Computed values

We ran rev-vdW-DF2 on the band of the bend of SiH bonded to three Si (2 modes per cell) at the reacting site after the step SiH2CH3* → SiH* + CH4(g) (at two bonded surface atoms (Si-SiH2CH3 and Si-H)) on Si(110) surface with all other sites capped by H (1.3 nm² cell) (remark: not checked against measurements; the product may have lower forms) and found that its IR intensity per cell from the dynamic dipole normal to the surface is 3.2 km/mol.

When the band of the O-H stretch of OH bonded to Si (one mode per cell) at the reacting site after the step O-H* + SiH3(NiPr2) → O-SiH3* + HNiPr2 on amorphous SiO2 with 4.1 OH per nm² (1.5 nm² cell) is calculated with rev-vdW-DF2 (remark: not checked against measurements; one small patch, and a learned potential made the glass; the product may have lower forms), the IR intensity per cell from the dynamic dipole normal to the surface is 4.9 km/mol.